Calculated properties

Compound, Symmetry, System, Functional, Result
Ti2NbSn, P42/mmc, "Hf substituting for Nb, 1 in 8", r2SCAN+SOC, density of states N(E) averaged over approximately EF ± 0.4 eV 1.302 states/eV per atom
Hf3TaMn4, No. 123, -, r²SCAN, density of states N(E) averaged over approximately EF ± 0.2 eV 0.818 states/eV per atom; spin polarization ratio near the Fermi energy -67.93 %; largest single-site spin moment (m_max) 1.713 μ_B
Hf3Ti2NbO10, Cm, "neutral Hf vacancy (site 1 of 3), 48-atom cell", r²SCAN, density of states N(E) averaged over approximately EF ± 0.4 eV 0.146 states/eV per atom; spin polarization ratio near the Fermi energy 59.97 %; total magnetization of the cell 5 μ_B; largest single-site spin moment (m_max) 0.683 μ_B
Ta2CuAl5, No. 123, "neutral missing Cu atom, 32 atoms per supercell, pure elements as reference", GGA-PBEsol, defect formation enthalpy ΔHf 1.68 eV